First-principles data

With r2SCAN+D3(BJ)-ATM, we obtain for the (110) face of lithium calcium germanide Li$_2$CaGe (Fm$\bar{3}$m) (thickness t = 11.6 Å) a specific surface energy of 0.98 J m⁻².